Computed values

α-cristobalite SiO2(101) slab with 4.9 single Si–OH groups per square nanometer of surface, reaction O-H* + NbF5 → O-NbF4* + HF (first ligand exchange), A_cell = 1.63 nm² by r²SCAN+rVV10 (remark: this method missed its lab check on barriers; the path ends above the lowest product, and the step's own rise may be far lower) => overall energy barrier including desorption (largest rise from any state to a subsequent one) 1.19 eV